Simulation summary

TiNbRu2 (P4/mmm) by r2SCAN -> Fermi-level DOS projected onto Ti 3d orbitals (per eV per Ti atom) 0.32, Fermi-level DOS projected onto Nb 4d orbitals (per eV per Nb atom) 1.25, Fermi-level DOS projected onto Ru 4d orbitals (per eV per Ru atom) 0.50
IrPtZnGa (F4̄3m, no. 216) by r2SCAN -> Fermi-level DOS projected onto Ir 5d orbitals (per eV per Ir atom) 0.70, Fermi-level DOS projected onto Pt 5d orbitals (per eV per Pt atom) 0.48, Fermi-level DOS projected onto Zn 3d orbitals (per eV per Zn atom) 0.008, Fermi-level DOS projected onto Ga 4s orbitals (per eV per Ga atom) 0.032, Fermi-level DOS projected onto Ga 4p orbitals (per eV per Ga atom) 0.29
NiZrTe₂ (Cmce, no. 64) by r2SCAN+rVV10 -> Fermi-level DOS projected onto Ni 3d orbitals (per eV per Ni atom) 0.21, Fermi-level DOS projected onto Zr 4d orbitals (per eV per Zr atom) 0.24, Fermi-level DOS projected onto Te 5s orbitals (per eV per Te atom) 0.005, Fermi-level DOS projected onto Te 5p orbitals (per eV per Te atom) 0.17
Y₆MgZn₅ (Immm, no. 71) by r2SCAN -> Fermi-level DOS projected onto Y 4d orbitals (per eV per Y atom) 1.34, Fermi-level DOS projected onto Zn 3d orbitals (per eV per Zn atom) 0.021
SrMg2RuGa (P4/mmm) by r2SCAN -> Fermi-level DOS projected onto Sr 4d orbitals (per eV per Sr atom) 0.35, Fermi-level DOS projected onto Ru 4d orbitals (per eV per Ru atom) 0.32, Fermi-level DOS projected onto Ga 4s orbitals (per eV per Ga atom) 0.011, Fermi-level DOS projected onto Ga 4p orbitals (per eV per Ga atom) 0.49
Pr₅Ru₁₉P₁₂ (P6̄2m, no. 189) by r2SCAN -> Fermi-level DOS projected onto Pr 5d orbitals (per eV per Pr atom) 0.38, Fermi-level DOS projected onto Ru 4d orbitals (per eV per Ru atom) 0.61, Fermi-level DOS projected onto P 3p orbitals (per eV per P atom) 0.13
Mg6Pd2In (Immm) by r2SCAN -> Fermi-level DOS projected onto Pd 4d orbitals (per eV per Pd atom) 0.10, Fermi-level DOS projected onto In 5s orbitals (per eV per In atom) 0.048, Fermi-level DOS projected onto In 5p orbitals (per eV per In atom) 0.50
Ni₆AuZn₂ (C2/m, no. 12) by r2SCAN -> Fermi-level DOS projected onto Ni 3d orbitals (per eV per Ni atom) 1.18, Fermi-level DOS projected onto Au 5d orbitals (per eV per Au atom) 0.23, Fermi-level DOS projected onto Zn 3d orbitals (per eV per Zn atom) 0.013
Rh₂Au₂Zn₃ (R3̄m, no. 166) by r2SCAN -> Fermi-level DOS projected onto Rh 4d orbitals (per eV per Rh atom) 0.32, Fermi-level DOS projected onto Au 5d orbitals (per eV per Au atom) 0.030, Fermi-level DOS projected onto Zn 3d orbitals (per eV per Zn atom) 0.010
MoNiPdPt (P4mm, no. 99) by r2SCAN -> Fermi-level DOS projected onto Mo 4d orbitals (per eV per Mo atom) 0.83, Fermi-level DOS projected onto Ni 3d orbitals (per eV per Ni atom) 0.64, Fermi-level DOS projected onto Pd 4d orbitals (per eV per Pd atom) 0.51, Fermi-level DOS projected onto Pt 5d orbitals (per eV per Pt atom) 0.45
Ti₈C₃N₂ (C2/m, no. 12) by r2SCAN -> Fermi-level DOS projected onto Ti 3d orbitals (per eV per Ti atom) 0.66, Fermi-level DOS projected onto C 2p orbitals (per eV per C atom) 0.038, Fermi-level DOS projected onto N 2p orbitals (per eV per N atom) 0.034
Ti2BiSb (Pbcm) by r2SCAN -> Fermi-level DOS projected onto Ti 3d orbitals (per eV per Ti atom) 1.23, Fermi-level DOS projected onto Bi 6s orbitals (per eV per Bi atom) 0.001, Fermi-level DOS projected onto Bi 6p orbitals (per eV per Bi atom) 0.049, Fermi-level DOS projected onto Sb 5s orbitals (per eV per Sb atom) 0.002, Fermi-level DOS projected onto Sb 5p orbitals (per eV per Sb atom) 0.033
Ca₂Zn₅Ga₃ (Ibam, no. 72) by r2SCAN -> Fermi-level DOS projected onto Ca 3d orbitals (per eV per Ca atom) 0.40, Fermi-level DOS projected onto Zn 3d orbitals (per eV per Zn atom) 0.012, Fermi-level DOS projected onto Ga 4s orbitals (per eV per Ga atom) 0.033, Fermi-level DOS projected onto Ga 4p orbitals (per eV per Ga atom) 0.54
La₂RhGa₂ (C2/m, no. 12) by r2SCAN -> Fermi-level DOS projected onto La 5d orbitals (per eV per La atom) 0.94, Fermi-level DOS projected onto La 4f orbitals (per eV per La atom) 0.12, Fermi-level DOS projected onto Rh 4d orbitals (per eV per Rh atom) 0.48, Fermi-level DOS projected onto Ga 4s orbitals (per eV per Ga atom) 0.038, Fermi-level DOS projected onto Ga 4p orbitals (per eV per Ga atom) 0.50
MgAuGa (Pnma, no. 62) by r2SCAN -> Fermi-level DOS projected onto Au 5d orbitals (per eV per Au atom) 0.076, Fermi-level DOS projected onto Ga 4s orbitals (per eV per Ga atom) 0.060, Fermi-level DOS projected onto Ga 4p orbitals (per eV per Ga atom) 0.48
Na₃CeSn₂S₆ (C2/m, no. 12) by r2SCAN -> Fermi-level DOS projected onto Ce 5d orbitals (per eV per Ce atom) 0.26, Fermi-level DOS projected onto Ce 4f orbitals (per eV per Ce atom) 1.59, Fermi-level DOS projected onto Sn 5s orbitals (per eV per Sn atom) 0.62, Fermi-level DOS projected onto Sn 5p orbitals (per eV per Sn atom) 0.018, Fermi-level DOS projected onto S 3p orbitals (per eV per S atom) 0.30
La3Pd2Pt7 (R-3m) by r2SCAN -> Fermi-level DOS projected onto La 5d orbitals (per eV per La atom) 0.57, Fermi-level DOS projected onto La 4f orbitals (per eV per La atom) 0.067, Fermi-level DOS projected onto Pd 4d orbitals (per eV per Pd atom) 0.35, Fermi-level DOS projected onto Pt 5d orbitals (per eV per Pt atom) 0.55
La₂Al₃Si (Pmm2, no. 25) by r2SCAN -> Fermi-level DOS projected onto La 5d orbitals (per eV per La atom) 0.72, Fermi-level DOS projected onto La 4f orbitals (per eV per La atom) 0.055, Fermi-level DOS projected onto Al 3p orbitals (per eV per Al atom) 0.18, Fermi-level DOS projected onto Si 3p orbitals (per eV per Si atom) 0.098
Ca2HfTaP4 (P2/m) by r2SCAN -> Fermi-level DOS projected onto Ca 3d orbitals (per eV per Ca atom) 0.12, Fermi-level DOS projected onto Hf 5d orbitals (per eV per Hf atom) 0.37, Fermi-level DOS projected onto Ta 5d orbitals (per eV per Ta atom) 0.91, Fermi-level DOS projected onto P 3p orbitals (per eV per P atom) 0.12
SrRuGe (P4/nmm, no. 129) by r2SCAN+rVV10 -> Fermi-level DOS projected onto Sr 4d orbitals (per eV per Sr atom) 0.13, Fermi-level DOS projected onto Ru 4d orbitals (per eV per Ru atom) 0.29, Fermi-level DOS projected onto Ge 4s orbitals (per eV per Ge atom) 0.012, Fermi-level DOS projected onto Ge 4p orbitals (per eV per Ge atom) 0.21
ScNi₉Sb₂ (P4/mmm, no. 123) by r2SCAN -> Fermi-level DOS projected onto Sc 3d orbitals (per eV per Sc atom) 0.077, Fermi-level DOS projected onto Ni 3d orbitals (per eV per Ni atom) 0.39, Fermi-level DOS projected onto Sb 5s orbitals (per eV per Sb atom) 0.007, Fermi-level DOS projected onto Sb 5p orbitals (per eV per Sb atom) 0.30
Mg₁₆RhAl₁₂ (R3m, no. 160) by r2SCAN -> Fermi-level DOS projected onto Rh 4d orbitals (per eV per Rh atom) 0.44, Fermi-level DOS projected onto Al 3p orbitals (per eV per Al atom) 0.31
Mn₆CN (R3̄, no. 148) by r2SCAN -> Fermi-level DOS projected onto Mn 3d orbitals (per eV per Mn atom) 0.78, Fermi-level DOS projected onto C 2p orbitals (per eV per C atom) 0.16, Fermi-level DOS projected onto N 2p orbitals (per eV per N atom) 0.11
Mg₆HgCd₂ (P6̄2m, no. 189) by r2SCAN -> Fermi-level DOS projected onto Hg 5d orbitals (per eV per Hg atom) 0.008, Fermi-level DOS projected onto Cd 4d orbitals (per eV per Cd atom) 0.003
Ti₂PtGa₂ (P4/mbm, no. 127) by r2SCAN -> Fermi-level DOS projected onto Ti 3d orbitals (per eV per Ti atom) 1.00, Fermi-level DOS projected onto Pt 5d orbitals (per eV per Pt atom) 0.22, Fermi-level DOS projected onto Ga 4s orbitals (per eV per Ga atom) 0.016, Fermi-level DOS projected onto Ga 4p orbitals (per eV per Ga atom) 0.11
MnAu₃ (Pmmn, no. 59) by r2SCAN -> Fermi-level DOS projected onto Mn 3d orbitals (per eV per Mn atom) 0.33, Fermi-level DOS projected onto Au 5d orbitals (per eV per Au atom) 0.079
Ta4Cr3 (P6/mmm) by r2SCAN -> Fermi-level DOS projected onto Ta 5d orbitals (per eV per Ta atom) 0.55, Fermi-level DOS projected onto Cr 3d orbitals (per eV per Cr atom) 0.74
RhPt₂Cu₈ (C2/m, no. 12) by r2SCAN -> Fermi-level DOS projected onto Rh 4d orbitals (per eV per Rh atom) 0.95, Fermi-level DOS projected onto Pt 5d orbitals (per eV per Pt atom) 0.37, Fermi-level DOS projected onto Cu 3d orbitals (per eV per Cu atom) 0.13
Ta₃V₄Sn (P4/mmm, no. 123) by r2SCAN -> Fermi-level DOS projected onto Ta 5d orbitals (per eV per Ta atom) 0.44, Fermi-level DOS projected onto V 3d orbitals (per eV per V atom) 0.76, Fermi-level DOS projected onto Sn 5s orbitals (per eV per Sn atom) 0.016, Fermi-level DOS projected onto Sn 5p orbitals (per eV per Sn atom) 0.074
Ca₂Pd₂Al (Immm, no. 71) by r2SCAN -> Fermi-level DOS projected onto Ca 3d orbitals (per eV per Ca atom) 0.27, Fermi-level DOS projected onto Pd 4d orbitals (per eV per Pd atom) 0.14, Fermi-level DOS projected onto Al 3p orbitals (per eV per Al atom) 0.76
ScMgCuGa (F4̄3m, no. 216) by r2SCAN -> Fermi-level DOS projected onto Sc 3d orbitals (per eV per Sc atom) 0.61, Fermi-level DOS projected onto Cu 3d orbitals (per eV per Cu atom) 0.069, Fermi-level DOS projected onto Ga 4s orbitals (per eV per Ga atom) 0.014, Fermi-level DOS projected onto Ga 4p orbitals (per eV per Ga atom) 0.29
ZrIr₄Sn₆ (I4̄2m, no. 121) by r2SCAN -> Fermi-level DOS projected onto Zr 4d orbitals (per eV per Zr atom) 0.91, Fermi-level DOS projected onto Ir 5d orbitals (per eV per Ir atom) 0.29, Fermi-level DOS projected onto Sn 5s orbitals (per eV per Sn atom) 0.036, Fermi-level DOS projected onto Sn 5p orbitals (per eV per Sn atom) 0.21